PdP₄ [P2₁/c] | r2SCAN meta-GGA | DOS at E_F 0.47 per eV per atom
Nb₅P₄ [I4/m] | r2SCAN meta-GGA | orbital-resolved DOS at E_F for Nb 4d (eV⁻¹ per Nb atom) 0.52 | orbital-resolved DOS at E_F for P 3p (eV⁻¹ per P atom) 0.14
Ba₂CuAgAs₂ [P6̄m2] | r²SCAN+rVV10 shifted to the HSE06 gap | calculated absorption onset energy minus bandgap 0.33 eV | direct-transition absorption onset at α = 10 × 10⁴ cm⁻¹ 1.76 eV | 589 nm absorption coefficient due to k-conserving transitions 17 per μm | maximum theoretical PV efficiency for a 0.5-micrometer-thick absorber (direct absorption only) 11.4 %
Sr₂MnHfS₅ [Cmc2₁] | r2SCAN meta-GGA | Bader partial charge averaged over Sr sites 1.55 e | Bader partial charge averaged over Mn sites 1.18 e | Bader partial charge averaged over Hf sites 2.26 e | Bader partial charge averaged over S sites -1.31 e
Au₅InGa [P4/mmm] | r2SCAN meta-GGA | L* value 90 | colour parameter a* -1 | CIE b* 10 | colour coordinate C* (CIELAB) 10
LaCo₂Ge [P6₃/mmc] | r2SCAN meta-GGA | site-averaged Co spin moment (incl. induced contributions) 1.42 Bohr magnetons
ScIrAl [Pnma] | r2SCAN meta-GGA | L* value 76 | colour parameter a* 1 | CIE b* -3 | colour coordinate C* (CIELAB) 3
RaCrF6 [C2/m] | r²SCAN+U | calculated minimum direct band gap 1.10 eV | calculated E_g^SOC 1.10 eV
Sc4AgAu5 [P4/mmm] | r2SCAN meta-GGA | bare intraband plasma frequency ħω_p 4.92 eV | smallest principal value of unscreened ħω_p 4.75 eV | lowest plasmon frequency 11.61 eV | quasi-static Q_LSPR (−ε_1/ε_2) at 633 nm 0.35 | solar absorptivity of the opaque material 42 % | luminous transmittance T_lum for a 10 nm thin film 46 %
Ca3Mn2WO9 [P21/c] | r²SCAN+U | total magnetic moment per atom 0.53 μ_B/atom
LaTa₃O₉ [C2/m] | r2SCAN meta-GGA | elastic constant C11 353 GPa | elastic constant C12 177 GPa | elastic constant C13 120 GPa | elastic constant C22 330 GPa | elastic constant C23 145 GPa | elastic constant C33 425 GPa
SrLaMg₄ [F4̄3m] | r2SCAN meta-GGA (remark: metallic, and in good metals electrons carry most of the heat) | carrier thermal conductivity at 300 K according to the Wiedemann–Franz law 19 W m⁻¹ K⁻¹ | ratio of bulk modulus to shear modulus 1.56 | P-wave velocity V_P 4.47 km/s | transverse speed of sound 2.63 km/s | mean sound velocity v_m 2.91 km/s | Θ_D 280 K | κ_ph,min 0.56 W m⁻¹ K⁻¹
Mg₂AuZn [P2₁/m] | r2SCAN meta-GGA | interband imaginary permittivity ε″ at 3 eV 8.5 | interband imaginary permittivity ε″ at 5 eV 2.7
Mn₂CoRhAs₂ [Pm] | r2SCAN meta-GGA | Mn 3d orbital occupancy per atom 5.6 | E_F-referenced center of mass of the occupied Mn 3d partial DOS -3.32 eV | Co 3d orbital occupancy per atom 8.0 | E_F-referenced center of mass of the occupied Co 3d partial DOS -1.96 eV | Rh 4d orbital occupancy per atom 8.4 | E_F-referenced center of mass of the occupied Rh 4d partial DOS -3.08 eV
C20H20N6NiO10 [P-1] | r²SCAN+rVV10 | NN C–C separation 1.37 Å | first-neighbor distance r(Ni–N) 2.02 Å
RuAuZn₂ [P4/mmm] | r2SCAN meta-GGA | DOS at E_F 0.56 per eV per atom